DFT results

Formula; Symmetry; Method; Cell volume per atom [A^3/atom]
ZnLaPO; P4/nmm; r2SCAN; 18